[HSE06] monoclinic (NH4)2C4O4 in P21/c: calculated band gap = 4.19 eV